Formula & Space group & Theory & Density [g/cm3] & Density of states at the Fermi energy [per eV per atom] \\
\hline
MnFeCo$_{2}$ & P4/mmm & OFR2 & 8.43 & 0.35 \\